Compound & Symmetry & Case & Method & Remark & Result \\
\hline
ZnHgAsI & #33 & wavelength: 355, thickness: 2000, diameter: 80, bias: 5, gap: HSE06, bands: semilocal & AMSET (on r²SCAN's bands) & - & electron mobility (μ$_{e}$) in the PD 61.0 cm² V⁻¹ s⁻¹; μ$_{h}$ (photodiode) 9.5 cm² V⁻¹ s⁻¹ \\
BiMg$_{4}$Ba$_{2}$Sb$_{3}$ & #164 & wavelength: 580, thickness: 500, diameter: 5, bias: 0, gap: HSE06, bands: semilocal & AMSET (on r²SCAN's bands) & - & electron mobility (μ$_{e}$) in the PD 46.7 cm² V⁻¹ s⁻¹; μ$_{h}$ (photodiode) 72.6 cm² V⁻¹ s⁻¹ \\
MgGe$_{2}$As$_{2}$Se$_{2}$ & #166 & wavelength: 850, thickness: 1500, diameter: 30, bias: 3, gap: HSE06, bands: hse06 & AMSET (on HSE06's bands) & - & electron mobility (μ$_{e}$) in the PD 2441.2 cm² V⁻¹ s⁻¹; μ$_{h}$ (photodiode) 156.4 cm² V⁻¹ s⁻¹ \\
BiMg$_{4}$SrBaAs$_{3}$ & #12 & wavelength: 580, thickness: 500, diameter: 5, bias: 0, gap: HSE06, bands: semilocal & AMSET (on r²SCAN's bands) & - & electron mobility (μ$_{e}$) in the PD 85.6 cm² V⁻¹ s⁻¹; μ$_{h}$ (photodiode) 52.9 cm² V⁻¹ s⁻¹ \\
baddeleyite-type hafnium oxide & - & wavelength: 213, thickness: 1200, diameter: 40, bias: 3, gap: HSE06, bands: hse06 & AMSET (on HSE06's bands) & - & electron mobility (μ$_{e}$) in the PD 26.4 cm² V⁻¹ s⁻¹; μ$_{h}$ (photodiode) 11.0 cm² V⁻¹ s⁻¹ \\
SnBi$_{2}$S$_{4}$ & #166 & wavelength: 940, thickness: 800, diameter: 10, bias: 2.8, gap: HSE06, bands: hse06 & AMSET (on HSE06's bands) & - & electron mobility (μ$_{e}$) in the PD 113.0 cm² V⁻¹ s⁻¹; μ$_{h}$ (photodiode) 44.8 cm² V⁻¹ s⁻¹ \\
HfW$_{2}$O$_{8}$ (hafnium tungstate) & #15 & wavelength: 193, thickness: 1200, diameter: 40, bias: 3, gap: HSE06, bands: semilocal & AMSET (on r²SCAN's bands) & - & electron mobility (μ$_{e}$) in the PD 9.7 cm² V⁻¹ s⁻¹; μ$_{h}$ (photodiode) 1.1 cm² V⁻¹ s⁻¹ \\
La2Pd2O5 & P42/m & - & AMSET (on r²SCAN's bands) & - & electron mobility (μ$_{e}$) in the PD 9.0 cm² V⁻¹ s⁻¹; μ$_{h}$ (photodiode) 2.9 cm² V⁻¹ s⁻¹ \\
HgGe$_{2}$O$_{5}$ & #55 & wavelength: 355, thickness: 2000, diameter: 80, bias: 5, gap: HSE06, bands: semilocal, hole mobility: 12.3 & AMSET (on r²SCAN's bands) & with an input set by hand & electron mobility (μ$_{e}$) in the PD 239.6 cm² V⁻¹ s⁻¹ \\
α-tin selenide & #62 & wavelength: 580, thickness: 500, diameter: 5, bias: 0, gap: HSE06, bands: semilocal & AMSET (on r²SCAN's bands) & - & electron mobility (μ$_{e}$) in the PD 155.4 cm² V⁻¹ s⁻¹; μ$_{h}$ (photodiode) 64.2 cm² V⁻¹ s⁻¹ \\
ZrSnO4 & I41md & wavelength: 193, thickness: 1200, diameter: 40, bias: 3, gap: HSE06, bands: semilocal & AMSET (on r²SCAN's bands) & - & electron mobility (μ$_{e}$) in the PD 114.2 cm² V⁻¹ s⁻¹; μ$_{h}$ (photodiode) 11.5 cm² V⁻¹ s⁻¹ \\
AlMg$_{2}$AgTe$_{4}$ & #82 & wavelength: 355, thickness: 2000, diameter: 80, bias: 5, gap: HSE06, bands: semilocal & AMSET (on r²SCAN's bands) & - & electron mobility (μ$_{e}$) in the PD 339.8 cm² V⁻¹ s⁻¹; μ$_{h}$ (photodiode) 43.5 cm² V⁻¹ s⁻¹ \\
Bi$_{12}$GeO$_{20}$ & #82 & wavelength: 248, thickness: 2000, diameter: 50, bias: 3, gap: HSE06, bands: semilocal, permittivity: 40 & AMSET (on r²SCAN's bands) & with an input set by hand; without piezoelectric scattering & electron mobility (μ$_{e}$) in the PD 2.2 cm² V⁻¹ s⁻¹; μ$_{h}$ (photodiode) 1.3 cm² V⁻¹ s⁻¹ \\
AlGaSe$_{3}$ & #8 & wavelength: 470, thickness: 400, diameter: 20, bias: 0.8, gap: HSE06, bands: semilocal & AMSET (on r²SCAN's bands) & - & electron mobility (μ$_{e}$) in the PD 156.8 cm² V⁻¹ s⁻¹; μ$_{h}$ (photodiode) 20.9 cm² V⁻¹ s⁻¹ \\
BaSn2O5 & Pbam & wavelength: 266, thickness: 1000, diameter: 30, bias: 2, gap: HSE06, bands: semilocal, hole mobility: 0.75 & AMSET (on r²SCAN's bands) & with an input set by hand & electron mobility (μ$_{e}$) in the PD 130.3 cm² V⁻¹ s⁻¹ \\
KTmO2 & R-3m & wavelength: 213, thickness: 1200, diameter: 40, bias: 3, gap: HSE06, bands: semilocal & AMSET (on r²SCAN's bands) & - & electron mobility (μ$_{e}$) in the PD 36.4 cm² V⁻¹ s⁻¹; μ$_{h}$ (photodiode) 7.2 cm² V⁻¹ s⁻¹ \\
RhIrSe3 & R3c & wavelength: 980, thickness: 1500, diameter: 20, bias: 2, gap: HSE06, bands: hse06 & AMSET (on HSE06's bands) & - & electron mobility (μ$_{e}$) in the PD 370.3 cm² V⁻¹ s⁻¹; μ$_{h}$ (photodiode) 1371.0 cm² V⁻¹ s⁻¹ \\
SnBi$_{12}$O$_{20}$ & #197 & wavelength: 248, thickness: 2000, diameter: 50, bias: 3, gap: HSE06, bands: semilocal, shift: 1.48 & AMSET (on r²SCAN's bands) & with an input set by hand & electron mobility (μ$_{e}$) in the PD 15.2 cm² V⁻¹ s⁻¹; μ$_{h}$ (photodiode) 8.5 cm² V⁻¹ s⁻¹ \\
rhombohedral aluminum carbide & - & wavelength: 355, thickness: 2000, diameter: 50, bias: 3, gap: HSE06, bands: semilocal & AMSET (on r²SCAN's bands) & - & electron mobility (μ$_{e}$) in the PD 403.7 cm² V⁻¹ s⁻¹; μ$_{h}$ (photodiode) 33.2 cm² V⁻¹ s⁻¹ \\
HfMo$_{2}$O$_{8}$ (hafnium molybdate) & #31 & wavelength: 213, thickness: 1000, diameter: 30, bias: 2, gap: HSE06, bands: semilocal & AMSET (on r²SCAN's bands) & - & electron mobility (μ$_{e}$) in the PD 10.4 cm² V⁻¹ s⁻¹; μ$_{h}$ (photodiode) 1.6 cm² V⁻¹ s⁻¹ \\
In$_{2}$Ho$_{4}$O$_{9}$ & #36 & wavelength: 213, thickness: 1200, diameter: 40, bias: 3, gap: HSE06, bands: semilocal & AMSET (on r²SCAN's bands) & - & electron mobility (μ$_{e}$) in the PD 81.2 cm² V⁻¹ s⁻¹; μ$_{h}$ (photodiode) 3.4 cm² V⁻¹ s⁻¹ \\
CdCN2 & R-3m & - & AMSET (on r²SCAN's bands) & - & electron mobility (μ$_{e}$) in the PD 18.6 cm² V⁻¹ s⁻¹; μ$_{h}$ (photodiode) 10.3 cm² V⁻¹ s⁻¹ \\
Li10Au3Zn4GaAl2As10 & C2 & - & AMSET (on r²SCAN's bands) & - & electron mobility (μ$_{e}$) in the PD 1497.3 cm² V⁻¹ s⁻¹; μ$_{h}$ (photodiode) 133.1 cm² V⁻¹ s⁻¹ \\
BaGe2O5 & Cmce & - & AMSET (on r²SCAN's bands) & - & electron mobility (μ$_{e}$) in the PD 66.9 cm² V⁻¹ s⁻¹; μ$_{h}$ (photodiode) 2.3 cm² V⁻¹ s⁻¹ \\